DFT results

Mg2ZrTiO6 in R3, rhombohedral was studied in DD-r2SCANH, where its computed band gap equals 6.14 eV. CaCoNiGe2 in I-4m2 was studied in HSEsol, where its density of states within about 0.4 eV of the Fermi level equals 0.377 states/eV per atom, its spin polarisation near the Fermi level equals 1.34 % and its largest spin moment on one atom equals 1.645 μB. Within N12, Ni3Au2CuSn6 in P-31m, trigonal is found to have a computed band gap of 0.00 eV. Within DFT (PBEsol), the Ta8Sn(100) surface in I4/mmm, tetragonal (slab thickness = 4.9 Å) is found to have a density of states within about 0.2 eV of the Fermi level of 0.847 states/eV per atom. the CaIrGa4(001) surface in Pmma, orthorhombic (slab thickness = 6.9 Å) was studied in r2SCAN+SOC (remark: doubtful: it includes the strain energy of another functional's geometry), where its surface energy equals 1.08 J/m². In experiments on bulk SrS (NaCl type, Fm-3m), the smallest direct gap is 4.83 eV (single crystal, 2 K, direct gap at X point). Within hybrid DFT (HSE06), the rock-salt SrS(110) surface in Fm-3m, cubic (slab thickness = 4.2 Å) is found to have a computed smallest direct gap of 3.563 eV. Cd4ZnS5 in I-4, tetragonal was studied in BEEF-vdW, where its computed widest gap near the Fermi level equals 1.218 eV and its computed gap between filled and empty levels equals 1.218 eV. Within DFT (PBEsol), a neutral In vacancy (V_In) in In2Ga3P5 in I-4m2, tetragonal (relative to the pure elements, supercell of 30 atoms) is found to have a defect formation energy of 3.75 eV. Within DFT (PBEsol), a neutral Hf vacancy (V_Hf) (site 1 of 3) in Hf3ZrN4 in R3m, rhombohedral (periodic cell with 32 atoms) is found to have a density of states within about 0.4 eV of the Fermi level of 0.325 states/eV per atom. P substituting for Zn (4-fold site) in Zn2TiO4 in P4322 (1 in 8) was studied in hybrid DFT (HSE06), where its lattice constant a equals 6.025 Å, its lattice constant c equals 8.595 Å, its mean distance from the doped site to its 4 nearest neighbours equals 2.014 Å and its change in volume per atom equals 2.923 %. Within DFT (r2SCAN), a neutral Se-on-Ga antisite in YGaSe2 in R-3m (28-atom cell) is found to have a mean outward shift of the defect site's first shell of neighbours of 0.052 Å and a largest shift of a host atom of 0.058 Å. Neutral interstitial H (H_i) in ScCu2O4 in I41/a, tetragonal (periodic cell with 28 atoms) was studied in DFT (PBEsol), where its density of states within about 0.4 eV of the Fermi level equals 0.376 states/eV per atom, its spin polarisation near the Fermi level equals 23.56 %, its net spin moment of the cell equals 4.252 μB and its largest spin moment on one atom equals 0.471 μB. the RuRh2Pd(11-20) surface in R-3m, rhombohedral (slab thickness = 4.0 Å) was studied in DFT (r2SCAN), where its work function equals 4.39 eV. Within PET-OMat-S (machine-learned potential), Mg4La5Al in P4/mmm is found to have an energy of formation of -0.16 eV per atom. A neutral Rh vacancy (V_Rh) (next to 8 Rh and 4 Ru) in RuRh5Pd2 in I4/mmm, tetragonal (periodic cell with 32 atoms) was studied in DFT (r2SCAN), where its density of states within about 0.4 eV of the Fermi level equals 1.349 states/eV per atom. In the lab, bulk In2S3 (β, tetragonal, spinel type, I41/amd) shows a smallest direct gap of 2.03 eV. A sheet of In2S3 in Pbam, orthorhombic (1 monolayer) was studied in mTASK, where its computed smallest direct gap equals 3.323 eV.